First-principles data

Crystal & Case & Functional & Remark & Result \\
\hline
the reaction AlClI2* → AlClI* + I* on Al-terminated Al3Ti(110) & - & r²SCAN+rVV10//rev-vdW-DF2 & this method puts whole depositions too far uphill & reaction energy for separately adsorbed reactants and products 0.01 eV \\
rhodium cluster containing 2 atoms on alpha-cristobalite SiO$_2$(101), single silanol density 4.9 per nm² & best structure from the search, no reaction with the substrate & rev-vdW-DF2 & the same calculation in r2SCAN+rVV10 missed its lab check; may include a change of the surface itself; rests on an intact structure that is metastable against reacting with the surface & cluster binding energy per atom vs. separated adatoms on the surface (positive = bound) 0.81 eV; adatom detachment energy (one atom, final state an isolated adatom) 1.62 eV \\
melt-quenched amorphous InGaZnO$_4$ (quench rate 270 K/ps) & Ga atom (bonded to 5 O; 3.36 Å from the defect) at an O vacancy (charge +2; the missing O was bonded to 2 Ga and 1 Zn; nearest metals Ga at 2.1 Å, Ga at 2.7 Å, Zn at 2.7 Å, Ga at 3.4 Å and Zn at 3.9 Å) & HSE06 on r²SCAN geometries & such values missed their lab check; a learned potential made the glass & ⁷¹Ga quadrupole coupling constant (C_Q) 10.7 MHz \\
clean β-Ga$_2$O$_3$(010) & reaction Ga* + GeCl4(g) → [1 Ge in Ga's place, with 1 Cl adsorbed]* + GaCl3(g) at a top Ga atom (originally bonded to 3 O), surface unit cell of 1.37 nm² & ωB97M-V//r²SCAN+rVV10 & not checked against measurements; the surface is metastable, as it has a lower form & ΔE$_{conv}$ -1.57 eV \\
AlN(10-10), with one F on each top Al and one H on each top N & etch step *Al + *NH + HCl(g) + H2O(g) → *Al-Cl + *NH-H + H2O(g) (HCl splitting its H-Cl bond over Al and NH, with H2O as the proton's relay), 0.93 nm² cell & HSE06-D3(BJ)//r²SCAN+rVV10 & - & lowest unoccupied energy level of the slab relative to vacuum after the reaction step and removal of any gaseous product -3.35 eV \\
dissociative attachment of a free electron to PHBr (gas phase, products PH⁻ and Br) & - & CCSD(T)//ωB97X-D3(BJ) & not checked against measurements & reaction threshold energy from thermochemistry at 0 K 1.67 eV \\
bare Ru(0001) slab & C atom (bonded to 3 H and C) of intact adsorbed EtOH, 0.99 nm⁻² coverage & RPBE ΔSCF on r²SCAN+rVV10 geometries & - & C 1s core-level binding energy (CLBE, Fermi-level reference, aligned to one measured peak) 284.67 eV \\
gas-phase dissociative electron attachment e⁻ + AlMe2Ph → AlMePh⁻ + CH3 & - & B2GP-PLYP-D3(BJ)//ωB97X-D3(BJ) & not checked against measurements & reaction threshold energy from thermochemistry at 0 K 2.45 eV \\
CH$_2$CHCH$_2$(a) → CH$_2$CCH$_2$(a) + H(a) on the Si-terminated (111) face of NiSi$_2$ & - & harmonic transition-state theory on rev-vdW-DF2 & this method missed its lab check on barriers & log10 k$_{fwd}$ (s⁻¹) at 200 °C 1.3; log10 k$_{fwd}$ (s⁻¹) at 300 °C 3.5; log10 k$_{fwd}$ (s⁻¹) at 400 °C 5.0; log10 k$_b$ (s⁻¹ per site, unit coverages) at 300 °C 3.8 \\
amorphous oxide with a metal composition of In:Ga:Zn = 2:3:1 & O atom (of those within 4 Å) whose 1s level changes most at interstitial H (charge -1) & r²SCAN ΔSCF & not checked against measurements; a learned potential made the glass; some sites include a lasting rearrangement of the glass; most sites probably have a lower form & 1σ spread of the O 1s core-level binding-energy shift over 8 sites 0.44 eV \\
amorphous Hf2Si2O5N2 & reaction Si-N + H2O → Si-OH + H-N of one molecule with one Si-N bond, at one 1.69 Å bond picked as typical, with the attacked Si bonded to 2 O and 2 N, and the leaving N to 3 Si at angles of 120° and 151° to the bond & r²SCAN on r²SCAN+rVV10 geometries & not checked against measurements; a learned potential made the glass; other bonds change too; the search is unsure in glasses with a metal & energy of the pre-reaction complex relative to the gas-phase molecule and the bare glass -1.28 eV \\
clean tungsten (110) versus OH-terminated amorphous SiO$_2$ (4.1 OH/nm²) & initial uptake of (cyclopentadienyl)tris(dimethylamido)hafnium after the inhibitor N,N-dimethylaniline (100 Pa; a layer with a one-molecule gap in each cell wherever it stays), precursor gas at 10 Pa & transition-state theory on optB88-vdW//r²SCAN+rVV10 (no better than guessing on published processes) & r2SCAN+rVV10 missed its lab check on sticking probabilities; first steps on ideal surfaces, not a film's selectivity; one patch of a glass that a learned potential made; the slab has a lower form; this approach missed its lab check on selectivity & log10(R_W(110)/R_SiO$_2$) for uptake at 150 °C 0.0; log10(R_W(110)/R_SiO$_2$) for uptake at 250 °C 0.0; log10(R_W(110)/R_SiO$_2$) for uptake at 350 °C -0.1 \\